Computed values

Mo1 Se4 Sn1 [No. 12] | PET-OMat-S (machine-learned potential) (remark: doubtful: it includes the strain energy of another functional's geometry) | formation energy: -0.30 eV atom⁻¹
LaNi2GeSb [P4/nmm] | r²SCAN | formation energy: -0.78 eV atom⁻¹
Au3In2 [P-3m1] | GGA-PBEsol | formation energy: -0.18 eV atom⁻¹
NbWB2 [Amm2] | RPA@r²SCAN | formation energy: -0.62 eV atom⁻¹
MnGa2 [P4/mmm] | SCAN (remark: doubtful: it includes the strain energy of another functional's geometry) | formation energy: -0.18 eV atom⁻¹
ordered Ta<sub>0.5</sub>Nb<sub>0.5</sub>N [No. 51] | DFT-LDA (remark: doubtful: it includes the strain energy of another functional's geometry) | formation energy: -1.55 eV atom⁻¹
Au4 Ga3 La1 [No. 123] | r²SCAN | formation energy: -0.51 eV atom⁻¹
Ge8 Pd3 Pt3 [No. 10], P2/m order with 0% unlike pairs | r²SCAN | formation energy: -0.31 eV atom⁻¹
C<sub>6</sub>H<sub>21</sub>GaN<sub>3</sub>P [No. 9] | optPBE-vdW | formation energy: -0.12 eV atom⁻¹
Rh4Pt6Ni2CuAu3 [P1] | GGA-PBEsol | formation energy: 0.05 eV atom⁻¹
Be1 Cu2 S4 Zr1 [No. 1] | PET-MAD-S 1.6 (machine-learned potential) | formation energy: -1.05 eV atom⁻¹
Au4 S4 Zr1 [No. 121] | GGA-PBEsol | formation energy: -0.32 eV atom⁻¹
F6 Mn1 Na1 V1 [No. 149] | GGA-PBEsol | formation energy: -2.58 eV atom⁻¹
CaAuGa3 [I4mm] | DFT-LDA (remark: doubtful: it includes the strain energy of another functional's geometry) | formation energy: -0.55 eV atom⁻¹
C2 N2 Nb3 Ru1 [No. 156] | SevenNet-l3i5 (machine-learned potential) | formation energy: -0.27 eV atom⁻¹
La1 Ni1 Rh1 Sb1 Sn1 [No. 129] | GGA-PBEsol | formation energy: -0.79 eV atom⁻¹